Computed values

We ran r²SCAN on Pt5BeSi2 in P4/nmm and found that its incompressibility is 225 GPa.
We ran r²SCAN on Li4Mn2As3 in Imm2 and found that its incompressibility is 48 GPa.
When Al<sub>2</sub>Ga<sub>3</sub>InLi<sub>2</sub>Mg<sub>4</sub>Te<sub>10</sub> in P2 is calculated with r2SCAN+rVV10, the incompressibility is 37 GPa.
When Mg4HfN4 in P-3m1 is calculated with r²SCAN, the incompressibility is 131 GPa.
When HIORb<sub>2</sub> in P4mm is calculated with r2SCAN+rVV10, the incompressibility is 14 GPa.
We ran r²SCAN on IrP<sub>3</sub>PtS in P2<sub>1</sub> and found that its incompressibility is 196 GPa.
We ran r2SCAN+rVV10 on As<sub>4</sub>Ru in P2<sub>1</sub>/c and found that its incompressibility is 124 GPa.
We ran r²SCAN on BeIr<sub>2</sub>Ru<sub>2</sub>Si<sub>2</sub> in Pnma and found that its incompressibility is 271 GPa.
When CsCuPSe<sub>3</sub> in P2<sub>1</sub>/c is calculated with r²SCAN, the incompressibility is 16 GPa.
We ran r2SCAN+rVV10 on S<sub>16</sub>Se<sub>9</sub>W<sub>8</sub> in P-3 and found that its incompressibility is 43 GPa.
We ran r²SCAN on Cu<sub>6</sub>MnPd in Fm-3m and found that its incompressibility is 154 GPa.
We ran r²SCAN on Ru4ZnSi3 in P4/nbm and found that its incompressibility is 254 GPa.
When Ge<sub>3</sub>SeTe<sub>2</sub> in P-3m1 is calculated with r2SCAN+rVV10, the incompressibility is 59 GPa.
We ran r²SCAN on InGaAl5Sb5As2 in P1 and found that its incompressibility is 58 GPa.
We ran r2SCAN+U+rVV10 on VF<sub>4</sub> (vanadium tetrafluoride) in P2<sub>1</sub>/c and found that its incompressibility is 29 GPa.
When Ba<sub>12</sub>Hf<sub>6</sub>O<sub>36</sub>TiZr<sub>5</sub> in P-3m1 is calculated with r²SCAN, the incompressibility is 168 GPa.